At the HSEsol level, a (110)-oriented surface of monoclinic GaCaI3 (C2/m) (film 12.9 angstroms in thickness) shows an ionization energy of 6.39 eV.